Q: What does r²SCANh give for RbRa2Ta3O10 [Amm2]?
A: The mean atomic volume is 14.9 Å³/atom.

Q: What does r²SCAN+U give for cubic perovskite AgF3Ni [Pm-3m, no. 221]?
A: The mean atomic volume is 12.3 Å³/atom.